Simulation summary

Calculations on an As dangling bond (backed by one As, one Ga and one In) with added H near the interface of Al2O3 on As-terminated In0.5Ga0.5As(001) (0.9 Å into the In0.5Ga0.5As from interface 1, the upper As-terminated (001) face of In0.5Ga0.5As against Al2O3) with HSE06 (remark: one site in one model; one charge is only metastable; a lower structure may be missing; the defect moves or rebonds away from this site; this method missed its lab check) yield a Fermi level position above the In0.5Ga0.5As VBM where the stable charge state changes between 0 and -1 of 1.19 eV.